Calculated properties

* SrPbZr2O6 (space group Pmm2), +0.8% biaxial strain in the (010) plane: GGA-PBE a-axis length 4.180 Å, lattice constant b 8.285 Å, lattice parameter c 4.298 Å, density 6.396 g cm⁻³, avg. NN distance r_NN 2.155 Å, distance from oxygen to the closest atom in its first coordination shell 1.984 Å
* Si4TaVZr2 (space group Pmmm, No. 47), at 2.5 GPa: GGA-PBEsol a-axis length 3.632 Å, lattice constant b 4.504 Å, lattice parameter c 7.553 Å, density 7.077 g cm⁻³, avg. NN distance r_NN 2.577 Å, ⟨d_NN⟩ (V site, 4-fold coordination) 2.510 Å